Calculated properties

compound, symmetry, method, plasma frequency [eV], Fermi velocity vF (rms) [×10⁵ m/s], ρ0λ product [×10⁻¹⁶ Ω m²], "ωp,min [eV]", maximum plasma frequency [eV], product of bulk resistivity and mean free path (ρ0λ) along the optimal axis [×10⁻¹⁶ Ω m²]
Sn3GaPt4Ba2, P-4m2, r2SCAN, 4.04, 5.09, 16.0, 3.00, 4.47, 12.7